Calculated properties

Ag7Cu in P4/mmm by PET-OMAD-S (machine-learned potential) → enthalpy of formation 0.03 eV/atom